Simulation summary

DFT (r2SCAN) gives Au5Sn in R32 (+0.75% uniaxial strain along [0001]) (remark: without LO-TO splitting) a top zone-centre optical mode of 129 cm⁻¹. r2SCAN+D3(BJ)+SOC gives titanium ruthenium germanide (TiRuGe) in P6_3/mmc, #194 a formation enthalpy of -0.62 eV per atom.